First-principles data

formula	symmetry	functional	result
NaZnCo2F8	Cmmm	r²SCAN+U	mean spins with what they induce (Co) 3.5 μB
C18H38N4O8	P-1	r²SCAN with spin–orbit coupling	valence spin splitting 0.00 meV; valence spin splitting coefficient α 0.00 eV Å; conduction spin splitting 0.00 meV; conduction spin splitting coefficient α 0.00 eV Å
LiHgPS4	I-4	DFT (r2SCAN)	hole mass (in the ab plane) 1.2 m_e; hole mass (along c) 1.3 m_e
NiRhTe4	P2/m	r²SCAN+rVV10	nearest neighbours (Ni–Te) 2.57 Å; nearest neighbours (Rh–Te) 2.63 Å
Cs2Ni3PdF12	R-3m	r²SCAN+U shifted to the HSE06 gap	refractive index at 589 nm (across c) 1.93; refractive index at 589 nm (along c) 1.98
Na3Pa2ZrTe6	C2/m	r²SCAN+rVV10	electrons per atom (filled shells, Pa 6d) 2.6; electrons per atom (filled shells, Pa 5f) 1.9; band centre from the Fermi level (filled shells, Pa 5f) -0.82 eV; electrons per atom (filled shells, Zr 4d) 3.0; band centre from the Fermi level (filled shells, Zr 4d) -2.31 eV; electrons per atom (filled shells, Te 5s) 1.7
TlRhMo2O8	P-3m1	DFT (r2SCAN)	energy above hull 19 meV/atom; cohesive energy 5.18 eV/atom; density 5.03 g/cm³; formation energy with spin-orbit coupling -1.702 eV/atom
Hf2N2Se	P63/mmc	DFT (r2SCAN)	bulk over shear modulus 2.17; longitudinal sound speed 5.14 km/s; transverse sound speed 2.75 km/s; mean sound speed 3.07 km/s; Debye temperature 371 K; minimum lattice thermal conductivity 0.98 W/(m K)
Sr3Rh2Ga4	C2/m	DFT (r2SCAN)	mean Bader charge (Sr) 1.33 e; mean Bader charge (Rh) -1.08 e; mean Bader charge (Ga) -0.46 e
Ba2AgAu7	P-4m2	DFT (r2SCAN)	states at the Fermi level per eV per atom of its element (Ba 5d) 0.29; states at the Fermi level per eV per atom of its element (Ag 4d) 0.030; states at the Fermi level per eV per atom of its element (Au 5d) 0.053
MnHfTiO6	P42nm	r²SCAN+U	computed least direct gap 1.41 eV; computed band gap with spin-orbit coupling 1.42 eV
YRu2Zn2B	P4/mmm	DFT (r2SCAN)	wavelength (dip in reflectance) 690 nm; reflectance (dip in reflectance) 41 %
La9Ni5O19	Fmm2	r²SCAN+U	gap slope with pressure 16.2 meV/GPa; computed gap slope with log volume -2.13 eV; computed least direct gap slope with log volume -1.81 eV; log moment slope with log volume 0.18; hydrostatic bulk modulus 132 GPa
K3Tl2AgCl6	C2/m	r²SCAN+rVV10	field gradient Vzz (Tl) 2.90 ×10²¹ V/m²; field gradient's asymmetry (Tl) 0.32; field gradient Vzz (Ag) -2.13 ×10²¹ V/m²; field gradient's asymmetry (Ag) 0.15
K2LiMnCl6	P-3m1	r²SCAN+U+rVV10	site moments (Mn) 3.94 μB; site moments (Cl) -0.03 μB
yttrium oxyorthogermanate	P21/c	DFT (r2SCAN)	elastic constant (C44) 68.7 GPa; elastic constant (C55) 18.6 GPa; elastic constant (C66) 66.8 GPa; elastic constant (C15) 2.5 GPa; elastic constant (C25) -1.8 GPa; elastic constant (C35) -22.5 GPa